SOGGA predicts that a neutral Y-on-K antisite in YKFr2Br6 (No. 225) (40-atom cell) (remark: doubtful: the moment doesn't fit the electron count, so bands are partly filled on this k-mesh) has a calculated largest eigenvalue gap in the neighborhood of the Fermi level of 3.768 eV and a calculated HOMO-LUMO gap of 0.000 eV.